HfZrTiPtS8 [P2/m]; HSE06+D3; median energy of optical excitations: 4.473 eV
Na5AgAs2S8 [Pm]; hybrid DFT (HSE06); median energy of optical excitations: 7.707 eV
ordered Zn0.2Cd0.8S [I-4]; PBEsol+D3; median energy of optical excitations: 5.390 eV
RbCsAu4P2 [F222]; revPBE0; median energy of optical excitations: 4.405 eV
LuScInF7 [Immm]; hybrid DFT (HSE06); median energy of optical excitations: 10.13 eV
Mg4NbSbAs6 [Cm]; sX-LDA; median energy of optical excitations: 3.124 eV
AuAgF6 [R-3]; DFT (PBEsol); median energy of optical excitations: 0.684 eV
Se4TeO [C2]; r2SCAN+rVV10; median energy of optical excitations: 3.374 eV
ordered Sn0.5Si0.5C3 [I-4]; hybrid DFT (HSE06); median energy of optical excitations: 8.350 eV
In2AlAsSb2 [P1]; TASK; median energy of optical excitations: 4.193 eV
Zn2SbPI2 [Pm]; r2SCAN+D3(BJ); median energy of optical excitations: 4.825 eV
tellurium dioxide (TeO2) [Pmc21]; HSE06+D3; median energy of optical excitations: 8.117 eV
potassium hydrosulfide (KHS) [Pmc21]; DD-r2SCANH; median energy of optical excitations: 11.68 eV
GaGeS3 [P-31m]; r2SCAN+D3(BJ); median energy of optical excitations: 5.524 eV
Ge4SeTe3 [Pm]; B3PW91 (remark: doubtful); median energy of optical excitations: 2.324 eV
ZnYInGeN4 [C2]; hybrid DFT (HSE06); median energy of optical excitations: 7.235 eV